| formula | case | method | remark | mean initial-state ΔBE(Hf 4f) relative to the a-HfO2 interior average [eV] | minimum initial-state Hf 4f core-level shift relative to the mean line inside the amorphous HfO2 [eV] | maximum initial-state Hf 4f core-level shift relative to the mean line inside the amorphous HfO2 [eV] |
|---|---|---|---|---|---|---|
| HfO2/SiO2/Si0.75Ge0.25(001) (channel strained to Si) | model's 12 Hf atoms bonded to seven O in the amorphous HfO2 in a stack | PBEsol on HSE06 geometries | atoms' shifts narrowly missed their lab check; one small model of the interface; the alloy is an ordered stand-in; the frozen core made Hf's shifts 21% too large in test molecules | -0.02 | -0.32 | 0.38 |